formula, symmetry, case, functional, remark, result
β-silicon nitride, P63/m, "point defect Fe_Si, charge -1, spin 5/2, about Cs symmetry, nucleus: N with 2 Si at 1.69 Å and 1 Fe at 1.90 Å, 1.9 Å from the atom with the most spin", r2SCAN on HSE06 geometries, in a test radical the isotropic part was over 25% off the all-electron value, ¹⁴N isotropic hyperfine coupling constant 6.89 MHz; ¹⁴N dipolar HFCC A_dip (A∥ = A_iso + 2A_dip) -0.93 MHz
w-aluminum nitride, -, "point defect N_i, charge +2, spin 1/2, about C1 symmetry, nucleus: N with 4 Al at 1.82 to 1.91 Å, 3.64 Å from the atom with the most spin", r2SCAN on HSE06 geometries, in a test radical the isotropic part was over 25% off the all-electron value, ¹⁴N isotropic hyperfine coupling constant 6.05 MHz; ¹⁴N dipolar HFCC A_dip (A∥ = A_iso + 2A_dip) 1.70 MHz
monoclinic hafnium oxide, -, "F_O-N_i associate, charge +1, spin 1/2, on the O site with 3 Hf at a mean 2.08 Å, about C1 symmetry, nucleus: N with 1 O at 1.39 Å and 4 Hf at 2.20 to 2.92 Å, part of the defect and with the most spin", PBEsol on HSE06 geometries, this charge is never the stable one, ¹⁴N isotropic hyperfine coupling constant 16.7 MHz; ¹⁴N dipolar HFCC A_dip (A∥ = A_iso + 2A_dip) 34.3 MHz; C_Q(¹⁴N) -5.53 MHz; integrated spin magnetization in the atom's Voronoi volume 0.652 electrons
cubic boron nitride, -, "point defect v_B, charge -1, spin 1, about Cs symmetry, nucleus: N with 4 B at 1.56 to 1.58 Å, 2.44 Å from the atom with the most spin, mean of 2 alike", r2SCAN on HSE06 geometries, in a test radical the isotropic part was over 25% off the all-electron value, ¹⁴N isotropic hyperfine coupling constant 3.96 MHz; ¹⁴N dipolar HFCC A_dip (A∥ = A_iso + 2A_dip) 1.30 MHz
4H-silicon carbide, -, "N_C-O_C associate, 4H polytype, charge 0, spin 1/2, on the hexagonal site of C and the quasi-cubic site of C, about Cs symmetry, nucleus: N with 3 Si at 1.78 to 1.79 Å, part of the defect, 2.73 Å from the atom with the most spin", DFT-HSE06, this charge is never the stable one, ¹⁴N isotropic hyperfine coupling constant 34.8 MHz; ¹⁴N dipolar HFCC A_dip (A∥ = A_iso + 2A_dip) 2.76 MHz; C_Q(¹⁴N) -2.11 MHz; η_EFG 0.14; integrated spin magnetization in the atom's Voronoi volume 0.078 electrons; s-projected spin magnetization within the atom's PAW sphere 0.011 electrons
hexagonal gallium nitride, -, "point defect Ni_Ga, charge 0, spin 3/2, about C3v symmetry, nucleus: N with 4 Ga at 1.95 to 1.96 Å, 4.9 Å from the atom with the most spin, mean of 6 alike", r2SCAN on HSE06 geometries, in a test radical the isotropic part was over 25% off the all-electron value, ¹⁴N isotropic hyperfine coupling constant 0.86 MHz; ¹⁴N dipolar HFCC A_dip (A∥ = A_iso + 2A_dip) 0.28 MHz
c-indium oxide, -, "N_O-Si_In associate, charge +1, spin 1/2, on the In site with 6 O at a mean 2.19 Å, about C1 symmetry, nucleus: N with 3 In at 2.08 to 2.14 Å, part of the defect and with the most spin", DD-PBE0 on HSE06 geometries, this charge is never the stable one, ¹⁴N isotropic hyperfine coupling constant 29.8 MHz; ¹⁴N dipolar HFCC A_dip (A∥ = A_iso + 2A_dip) 40.3 MHz; C_Q(¹⁴N) 4.35 MHz; integrated spin magnetization in the atom's Voronoi volume 0.908 electrons
sinoite (disilicon dinitride oxide), -, "point defect B_Si, charge +1, spin 1, about C1 symmetry, nucleus: N with 1 B at 1.65 Å and 2 Si at 1.80 to 1.82 Å, 2.66 Å from the atom with the most spin", DD-PBE0 on HSE06 geometries, -, ¹⁴N isotropic hyperfine coupling constant 15.6 MHz; ¹⁴N dipolar HFCC A_dip (A∥ = A_iso + 2A_dip) 19.5 MHz; C_Q(¹⁴N) 4.09 MHz; integrated spin magnetization in the atom's Voronoi volume 0.819 electrons
HfSiO4, I41/amd, "N on O's site next to interstitial H, charge +1, spin 1/2, about C1 symmetry, nucleus: N with 1 H at 1.03 Å, 1 Si at 1.75 Å and 2 Hf at 2.23 to 2.69 Å, part of the defect and with the most spin", r2SCAN on HSE06 geometries, this charge is never the stable one; in a test radical the isotropic part was over 25% off the all-electron value, ¹⁴N isotropic hyperfine coupling constant 47.1 MHz; ¹⁴N dipolar HFCC A_dip (A∥ = A_iso + 2A_dip) 37.0 MHz
monoclinic gallium oxide, -, "N_O-v_O associate, charge 0, spin 1/2, on the O site with 3 Ga at a mean 1.91 Å and the O site with 4 Ga at a mean 2.01 Å, about Cs symmetry, nucleus: N with 4 Ga at 1.91 to 1.98 Å, part of the defect, 4.16 Å from the atom with the most spin", DD-PBE0 on HSE06 geometries, this charge is never the stable one, ¹⁴N isotropic hyperfine coupling constant 12.2 MHz; ¹⁴N dipolar HFCC A_dip (A∥ = A_iso + 2A_dip) 1.43 MHz; C_Q(¹⁴N) 1.32 MHz; integrated spin magnetization in the atom's Voronoi volume 0.030 electrons
monoclinic IGZO (InGaZnO4), P2/m, "Li_Zn-N_O associate, Ga and Zn ordered in rows, charge +1, spin 1/2, on the O site with 2 Ga and 2 Zn at a mean 2.03 Å, about C1 symmetry, nucleus: N with 1 O at 1.35 Å and 2 Ga at 1.90 to 2.10 Å, part of the defect and with the most spin", DFT-HSE06, this charge is never the stable one, ¹⁴N isotropic hyperfine coupling constant 20.6 MHz; ¹⁴N dipolar HFCC A_dip (A∥ = A_iso + 2A_dip) 27.4 MHz; C_Q(¹⁴N) -4.70 MHz; η_EFG 0.82; integrated spin magnetization in the atom's Voronoi volume 0.516 electrons; s-projected spin magnetization within the atom's PAW sphere 0.014 electrons
α-quartz silica, -, "N_O-N_O associate, charge -1, spin 1/2, about C1 symmetry, nucleus: N with 2 Si at 1.63 to 1.64 Å, part of the defect, 2.68 Å from the atom with the most spin", DD-PBE0 on HSE06 geometries, "HSE06, which gave the structure, may spread the hole too far", ¹⁴N isotropic hyperfine coupling constant 7.68 MHz; ¹⁴N dipolar HFCC A_dip (A∥ = A_iso + 2A_dip) 16.2 MHz; C_Q(¹⁴N) -2.29 MHz; integrated spin magnetization in the atom's Voronoi volume 0.311 electrons